{"compound": "the transition state of the gas-phase oxidative addition Pt(CH3)2(CO) + N2H4 → Pt(CH3)2(NH2)2(CO)", "system": "singlet path", "method": "ωB97X-D3(BJ)", "remark": "spin-contaminated", "scissile N–N bond length [Å]": 2.02, "Mayer bond order of the scissile N–N bond": 0.57, "TS Pt-N distance (shorter forming bond) [Å]": 2.10, "shorter forming Pt-N bond, Mayer bond order": 0.55, "d(Pt-N), longer forming bond [Å]": 2.23, "Pt-N Mayer bond order of the longer forming bond": 0.46}
{"compound": "intermediate in the gas-phase oxidative addition of N₂H₄ to RhCl₃ to give Rh(NH₂)₂Cl₃", "system": "on the singlet surface, new bonds made with the old ones still present", "method": "ωB97X-D3(BJ)", "length of the N-N bond cleaved in the reaction [Å]": 1.40, "Mayer bond index of the scissile N–N bond": 1.09, "Rh–N distance for the shorter bond formed in the reaction [Å]": 1.93, "MBO of the shorter Rh–N bond formed by the reaction": 0.74, "bond distance d_Rh–N of the longer bond created by the reaction [Å]": 2.06, "Rh–N bond order (Mayer) for the longer of the bonds formed in the reaction": 0.53}